U2Fe2Sn (P4/mbm)
functional: LDA
remark: doubtful: the average over energy may be far from the value at the Fermi level itself, and can even change the other way
N(E) within ~0.4 eV of E_F: 1.503 states/eV per atom